Calculated properties

r²SCAN predicts that AuCu3-type TmIn3 has a partial DOS of Tm 5d states at EF per eV and Tm atom of 0.56, a partial DOS of In 5s states at EF per eV and In atom of 0.14 and a partial DOS of In 5p states at EF per eV and In atom of 0.28.
r²SCAN gives SrRhPd2Ga4 intermetallic [R-3m] a partial DOS of Sr 4d states at EF per eV and Sr atom of 0.36, a partial DOS of Rh 4d states at EF per eV and Rh atom of 0.61, a partial DOS of Pd 4d states at EF per eV and Pd atom of 0.26, a partial DOS of Ga 4s states at EF per eV and Ga atom of 0.069 and a partial DOS of Ga 4p states at EF per eV and Ga atom of 0.34.
r2SCAN+rVV10 predicts that Y6Bi3SbSe2 [C2/m] has a partial DOS of Y 4d states at EF per eV and Y atom of 0.51, a partial DOS of Bi 6s states at EF per eV and Bi atom of 0.003, a partial DOS of Bi 6p states at EF per eV and Bi atom of 0.10, a partial DOS of Sb 5s states at EF per eV and Sb atom of 0.005, a partial DOS of Sb 5p states at EF per eV and Sb atom of 0.085 and a partial DOS of Se 4p states at EF per eV and Se atom of 0.050.
r²SCAN gives ZrNiBC [P4/nmm] a partial DOS of Zr 4d states at EF per eV and Zr atom of 0.56, a partial DOS of Ni 3d states at EF per eV and Ni atom of 0.77, a partial DOS of B 2p states at EF per eV and B atom of 0.22 and a partial DOS of C 2p states at EF per eV and C atom of 0.14.
r²SCAN gives BaSr2Ca6 intermetallic [P42/mnm] a partial DOS of Ba 5d states at EF per eV and Ba atom of 1.53, a partial DOS of Sr 4d states at EF per eV and Sr atom of 1.18 and a partial DOS of Ca 3d states at EF per eV and Ca atom of 0.74.
r²SCAN predicts that HfNb2Co9 intermetallic [R-3m] has a partial DOS of Hf 5d states at EF per eV and Hf atom of 0.68, a partial DOS of Nb 4d states at EF per eV and Nb atom of 1.00 and a partial DOS of Co 3d states at EF per eV and Co atom of 1.04.
r2SCAN+rVV10 gives the tantalum molybdenum telluride Ta2MoTe6 [Cm] a partial DOS of Ta 5d states at EF per eV and Ta atom of 1.08, a partial DOS of Mo 4d states at EF per eV and Mo atom of 1.28, a partial DOS of Te 5s states at EF per eV and Te atom of 0.012 and a partial DOS of Te 5p states at EF per eV and Te atom of 0.21.
r²SCAN gives Ag5Cl2F5 [P-1] a partial DOS of Ag 4d states at EF per eV and Ag atom of 0.22, a partial DOS of Cl 3p states at EF per eV and Cl atom of 0.21 and a partial DOS of F 2p states at EF per eV and F atom of 0.086.